Calculated properties

Compound & Case & Method & Remark & ⁷¹Ga quadrupolar coupling constant C_Q [MHz] \\
\hline
InGaZnO$_4$ (amorphous, low density, 5.24 g/cm³) & Ga atom (bonded to 4 O; 2.42 Å from the defect) at interstitial H (charge +1; as a hydroxyl; nearest metals Ga at 2.4 Å, Ga at 2.5 Å, Ga at 2.5 Å, Ga at 2.6 Å and Zn at 2.8 Å) & HSE06 on r²SCAN geometries & such values missed their lab check; a learned potential made the glass & -10.4 \\